DFT results

1. a-GaZnO (Ga:Zn = 1:2), O atom (neighbours Ga at 1.81 Å (which has 4 O), Zn at 1.90 Å (4 O), Zn at 1.93 Å (4 O); 3.19 Å from the defect) at an O vacancy holding one H (charge 0; as H on metal; the missing O was bonded to 2 Ga and 1 Zn; nearest metals Ga at 1.7 Å, Ga at 2.0 Å, Zn at 2.1 Å, Zn at 2.5 Å and Zn at 3.4 Å): LAK on r2SCAN geometries (remark: not checked against measurements; a learned potential made the glass; this form is never the stable one in HSE06) one-third of the trace of the ¹⁷O hyperfine tensor -71.1 MHz, smallest-magnitude principal value of the ¹⁷O hyperfine tensor -62.3 MHz, principal ¹⁷O hyperfine coupling constant of intermediate magnitude -62.5 MHz, ¹⁷O hyperfine tensor eigenvalue of greatest magnitude -88.3 MHz
2. amorphous Ga-Zn oxide (Ga:Zn = 2:1), O atom (neighbours Ga at 1.81 Å (which has 3 O), Zn at 1.92 Å (4 O), Zn at 1.95 Å (4 O); 2.14 Å from the defect) at an O vacancy (charge +1; the missing O was bonded to 2 Ga and 1 Zn; nearest metals Ga at 1.7 Å, Ga at 1.8 Å, Zn at 2.1 Å, Zn at 3.1 Å and Ga at 3.3 Å): LAK on r2SCAN geometries (remark: not checked against measurements; a learned potential made the glass; this form is never the stable one in HSE06) one-third of the trace of the ¹⁷O hyperfine tensor -68.0 MHz, smallest-magnitude principal value of the ¹⁷O hyperfine tensor -52.4 MHz, principal ¹⁷O hyperfine coupling constant of intermediate magnitude -52.7 MHz, ¹⁷O hyperfine tensor eigenvalue of greatest magnitude -99.1 MHz
3. a-InZnO (In:Zn = 2:1), O atom (neighbours In at 2.16 Å (which has 3 O), In at 2.20 Å (5 O), In at 2.21 Å (6 O), In at 2.44 Å (5 O); 2.79 Å from the defect) at an O vacancy with one H 3.3 Å away (charge 0; as H on metal; the missing O was bonded to 1 In and 2 Zn; the metals nearest to the vacant site are In at 2.0 Å, In at 2.0 Å, In at 2.6 Å, In at 2.7 Å and In at 3.8 Å): LAK on r2SCAN geometries (remark: not checked against measurements; a learned potential made the glass; it may ionize in a larger cell; this form is never the stable one in HSE06) one-third of the trace of the ¹⁷O hyperfine tensor -43.3 MHz, smallest-magnitude principal value of the ¹⁷O hyperfine tensor -33.5 MHz, principal ¹⁷O hyperfine coupling constant of intermediate magnitude -33.9 MHz, ¹⁷O hyperfine tensor eigenvalue of greatest magnitude -62.6 MHz
4. InGaZnO₄ in the amorphous state, O atom (neighbours Ga at 1.94 Å (which has 5 O), Zn at 1.97 Å (4 O), In at 2.20 Å (5 O), In at 2.33 Å (4 O); 2.62 Å from the defect) at an O vacancy with one H 2.5 Å away (charge 0; as H on metal; the missing O was bonded to 2 In and 2 Zn; the metals nearest to the vacant site are In at 2.3 Å, Zn at 2.4 Å, Zn at 2.4 Å, In at 2.8 Å and Zn at 2.9 Å): HSE06 on r2SCAN geometries (remark: not checked against measurements; a learned potential made the glass; it may ionize in a larger cell; this form is never the stable one in HSE06) one-third of the trace of the ¹⁷O hyperfine tensor -107 MHz, smallest-magnitude principal value of the ¹⁷O hyperfine tensor -99.0 MHz, principal ¹⁷O hyperfine coupling constant of intermediate magnitude -99.0 MHz, ¹⁷O hyperfine tensor eigenvalue of greatest magnitude -124 MHz
5. amorphous In-Ga-Zn-O (In:Ga:Zn = 1:2:1), O atom (neighbours Ga at 1.84 Å (which has 3 O), Ga at 1.86 Å (4 O), Zn at 2.05 Å (5 O); 2.75 Å from the defect) at an O vacancy holding one H (charge 0; as H on metal; the missing O was bonded to 2 Ga and 1 Zn; nearest metals Ga at 1.7 Å, Ga at 1.9 Å, Zn at 2.6 Å, Ga at 3.0 Å and Ga at 3.2 Å): HSE06 on r2SCAN geometries (remark: not checked against measurements; a learned potential made the glass; it may ionize in a larger cell; this form is never the stable one in HSE06) one-third of the trace of the ¹⁷O hyperfine tensor -39.9 MHz, smallest-magnitude principal value of the ¹⁷O hyperfine tensor -29.4 MHz, principal ¹⁷O hyperfine coupling constant of intermediate magnitude -29.5 MHz, ¹⁷O hyperfine tensor eigenvalue of greatest magnitude -60.9 MHz
6. a-GaZnO (Ga:Zn = 5:1), O atom (neighbours Ga at 1.84 Å (which has 3 O), Ga at 1.86 Å (4 O), Zn at 2.04 Å (5 O); 3.13 Å from the defect) at an O vacancy holding one H (charge 0; as H on metal; the missing O was bonded to 3 Ga; nearest metals Ga at 1.5 Å, Ga at 2.9 Å, Ga at 3.1 Å, Ga at 3.2 Å and Ga at 3.3 Å): LAK on r2SCAN geometries (remark: not checked against measurements; a learned potential made the glass; this form is never the stable one in HSE06) one-third of the trace of the ¹⁷O hyperfine tensor -57.5 MHz, smallest-magnitude principal value of the ¹⁷O hyperfine tensor -44.0 MHz, principal ¹⁷O hyperfine coupling constant of intermediate magnitude -44.5 MHz, ¹⁷O hyperfine tensor eigenvalue of greatest magnitude -84.1 MHz